Computed values

DD-PBE0 on HSE06 geometries gives a nitrogen–gallium defect pair (N(O)–Ga(Hf)) in ordered Hf0.5Zr0.5O2 (#7) (polar orthorhombic phase, Hf and Zr in alternate (001) planes, charge -1, spin 1/2, on the O site with 2 Hf and 1 Zr at a mean 2.11 Å, about C1 symmetry, nucleus: O with 1 Hf at 2.03 Å and 2 Zr at 2.03 to 2.13 Å, 2.91 Å from the atom with the most spin) (remark: this charge is never the stable one) an isotropic hyperfine interaction with the oxygen-17 nucleus of -6.60 MHz, a ¹⁷O anisotropic hfi parameter (A∥ − a)/2 of -2.85 MHz, an e²qQ/h for ¹⁷O of -0.94 MHz and a Voronoi spin population of the atom of 0.017 electrons.

DD-PBE0 on HSE06 geometries gives a titanium–carbon defect pair (Ti(Hf)–C(O)) in polar orthorhombic HfO2 (#29) (charge +1, spin 1/2, on the O site with 3 Hf at a mean 2.10 Å, about C1 symmetry, nucleus: O with 1 C at 1.41 Å, 2 Hf at 2.18 to 2.42 Å and 1 Ti at 2.20 Å, 1.41 Å from the atom with the most spin) (remark: this charge is never the stable one; the electron may be partly the host's own) an isotropic hyperfine interaction with the oxygen-17 nucleus of -8.26 MHz, a ¹⁷O anisotropic hfi parameter (A∥ − a)/2 of -14.2 MHz, an e²qQ/h for ¹⁷O of -6.49 MHz and a Voronoi spin population of the atom of 0.088 electrons.

r2SCAN on HSE06 geometries gives tungsten incorporated on the gallium sublattice (W(Ga)) in β-Ga2O3 (charge 0, spin 3/2, on the Ga site with 6 O at a mean 2.00 Å, about Cs symmetry, nucleus: O with 2 Ga at 1.82 Å and 1 W at 2.07 Å, 2.07 Å from the atom with the most spin) (remark: in a test radical the isotropic part was over 25% off the all-electron value) an isotropic hyperfine interaction with the oxygen-17 nucleus of -4.19 MHz and a ¹⁷O anisotropic hfi parameter (A∥ − a)/2 of -1.73 MHz.

DD-PBE0 on HSE06 geometries predicts that Ni on Al's site in α-Al2O3 (R-3c) (charge -2, spin 1/2, about C1 symmetry, nucleus: O with 3 Al at 1.79 to 1.90 Å and 1 Ni at 2.24 Å, 2.24 Å from the atom with the most spin) has an isotropic hyperfine interaction with the oxygen-17 nucleus of -25.1 MHz, a ¹⁷O anisotropic hfi parameter (A∥ − a)/2 of -4.00 MHz, an e²qQ/h for ¹⁷O of 2.53 MHz and a Voronoi spin population of the atom of 0.021 electrons.

HSE06 hybrid DFT gives a nitrogen–aluminum defect pair (N(O)–Al(Zr)) in baddeleyite (ZrO2) (charge -1, spin 1/2, on the O site with 3 Zr at a mean 2.09 Å, about C1 symmetry, nucleus: O with 3 Zr at 2.05 to 2.16 Å, 2.82 Å from the atom with the most spin) (remark: this charge is never the stable one) an isotropic hyperfine interaction with the oxygen-17 nucleus of -10.7 MHz, a ¹⁷O anisotropic hfi parameter (A∥ − a)/2 of -4.98 MHz, an e²qQ/h for ¹⁷O of 0.75 MHz, an EFG asymmetry parameter η of 0.78, a Voronoi spin population of the atom of 0.030 electrons and a s contribution to the site's PAW-sphere spin magnetisation of 0.001 electrons.

HSE06 hybrid DFT gives rhenium incorporated on the magnesium sublattice (Re(Mg)) in magnesium oxide (MgO) (charge +2, spin 3/2, about Oh symmetry, nucleus: O with 1 Re at 2.04 Å and 5 Mg at 2.15 to 2.22 Å, 2.04 Å from the atom with the most spin, mean of 6 alike) an isotropic hyperfine interaction with the oxygen-17 nucleus of -1.96 MHz, a ¹⁷O anisotropic hfi parameter (A∥ − a)/2 of 3.29 MHz, an e²qQ/h for ¹⁷O of -3.12 MHz, an EFG asymmetry parameter η of 0.00, a Voronoi spin population of the atom of 0.116 electrons and a s contribution to the site's PAW-sphere spin magnetisation of 0.001 electrons.

PBEsol on HSE06 geometries predicts that a germanium–calcium defect pair (Ge(Y)–Ca(Y)) in cubic Y2O3 (#206) (charge +1, spin 1/2, on the Y site with 6 O at a mean 2.28 Å and the Y site with 6 O at a mean 2.28 Å, about C1 symmetry, nucleus: O with 2 Y at 2.23 to 2.29 Å and 1 Ca at 2.38 Å, with the most spin) has an isotropic hyperfine interaction with the oxygen-17 nucleus of -22.2 MHz, a ¹⁷O anisotropic hfi parameter (A∥ − a)/2 of -92.5 MHz, an e²qQ/h for ¹⁷O of -10.9 MHz and a Voronoi spin population of the atom of 0.639 electrons.